Computed values

Within r2SCAN+D4, the point defect As_Se (site 5 of 5) in Mg3Cd3Se5Te (P3m1) (1 in every 20 substituted) is found to have a maximum local spin moment of 0.298 Bohr magnetons.

Within HSE06, CaCuCl4 (I4/mcm) is found to have a maximum local spin moment of 0.625 Bohr magnetons.